crystal; symmetry; theory; remark; energy relative to the composition-weighted average of TiRh₈ and TiAu₈ in their I4/mmm forms [meV/atom]
TiRh3Au5; Imm2; r2SCAN meta-GGA; doubtful; -0.772